formula; space group; method; result
rhombohedral NaB₆C₆N₁₂H₃₀I; R-3; DFT-HSE06; "computed least direct gap 5.35 eV; computed band gap with spin-orbit coupling 5.14 eV; computed least direct gap with spin-orbit coupling 5.14 eV"
tetragonal Rh₄AgGa₅; P4/mmm; DFT-r2SCAN; "plasma frequency 3.89 eV; rms Fermi velocity 4.81 ×10⁵ m/s; resistivity times mean free path 18.3 ×10⁻¹⁶ Ω m²; lowest plasma frequency 3.79 eV; highest plasma frequency 3.94 eV; resistivity times mean free path along best axis 17.6 ×10⁻¹⁶ Ω m²"